DFT results

Calculations on gaseous MoO2Me⁻ (triplet, anion of: methyldioxomolybdenum) with r2SCAN-D4//ωB97X-D3(BJ) (remark: the singlet is spin-contaminated, so the true gap may differ much; a ground state's spin is unsure) yield a singlet–triplet electronic energy gap (ES − ET) of 0.08 eV.

With binary-encounter-Bethe (BEB) theory on Hartree-Fock orbitals with an ωB97M-V threshold, we obtain for gaseous NH2I (name: iodoamine) (remark: not checked against measurements) a maximum total electron-impact ionization cross section of 7.75 Å² and an electron impact energy at maximum σ_ion of 62 eV.

With r2SCAN+rVV10, we obtain for a shorted MIM capacitor with a wurtzite Al0.67Sc0.33N(0001) dielectric and Al(111) electrodes (8 cation planes thick, ordered alloy with zigzag chains of the rarer cation, fcc Al strained to fit the film, abrupt single-domain model, with 1/3 F added for each outermost cation at its top interface, polarized toward the top interface, planes counted from the interface that the polarization points away from) (remark: not checked against measurements; an electrode reconstructed) an average cation Bader charge in cation layer 1 of 2.22 e, an average cation Bader charge in cation layer 2 of 2.23 e, an average cation Bader charge in cation layer 3 of 2.22 e, an average cation Bader charge in cation layer 4 of 2.23 e, an average cation Bader charge in cation layer 5 of 2.23 e and an average cation Bader charge in cation layer 6 of 2.23 e.

With r2SCAN-D4/SMD//B3LYP-D4, we obtain for Si–Si scission by HF(aq) in SiH3-SiH3 (Si cluster model) (3 additional explicit H₂O, etchant at 1 mol L⁻¹, associative reaction path) (remark: this method missed its lab check; in ωB97M-V/SMD it lies below a neighboring minimum, so is no barrier from that side) a free energy of TS1 with respect to the isolated reactants at 25 °C (Si–F formation with 2 H transfers) of 77.9 kJ/mol.

Calculations on gaseous SiCl3(NEt2) with PBE0-D3(BJ) yield a μ of 2.83 D, an E_HOMO of -7.08 eV, a calculated H-L gap of 6.76 eV, an E_ZPVE of 382.6 kJ/mol, a standard molar entropy at 298 K of 466 J/(mol K) and a harmonic vibrational frequency of the most intense IR band of 581 cm-1.

Calculations on the reaction Si-O + HCl → Si-Cl + H-O of one molecule with one Si-O bond in fluorine-doped silicate glass (SiOF) with 7 at% F (Si36F8O68 supercell) (single site picked for low TS energy, d(Si–O) = 1.63 Å, attacked Si coordination 4 O, leaving O coordination 2 Si, ∠Si–O–Si = 132°, results at the TS) with r2SCAN+rVV10 (remark: the glass is a bond-switching model; the highest of 2 saddles) yield a separation between the Si under attack and the departing O of 2.21 angstrom, a r(Si_attacked–Cl_molecule) of 2.12 angstrom, a separation of the migrating hydrogen from the molecule-derived chlorine of 2.43 angstrom and a distance between the leaving-group oxygen and the transferring hydrogen of 0.98 angstrom.

With RPBE//rev-vdW-DF2, we obtain for Rh(CH2CHCH2)3* dissociation into Rh(CH2CHCH2)2* and CH2CHCH2* on Rh(111) with 5.7 preadsorbed NH per nm² (in-plane cell area 1.57 nm²) (remark: any barrier to entering the layer is left out; no saddle, and the path may rise further) an apparent barrier along the proposed path, referenced to the gas-phase reactant of 1.84 eV.

With r2SCAN-D4//PBE0-D3(BJ), we obtain for the gas-phase reaction MoCp(CO)2(NO) → MoCp(CO)(NO) + CO (remark: this method missed its lab check; a ground state's spin is unsure) a ΔH_diss(298 K) of the bond of 237.9 kJ/mol.